Within rev-vdW-DF2, the elementary step CCCH$_2$O* + O* → CCCHO* + OH* on Ir(100) is found to have a C-H distance in the transition state (breaking bond) of 1.37 Å, a H-O distance in the transition state (forming bond) of 1.24 Å, a magnitude of the transition state's imaginary frequency (rigid slab) of 1414 cm-1, a net Bader charge on the adsorbate in the transition state of -1.31 e and a zero-point correction to the forward barrier of -0.13 eV.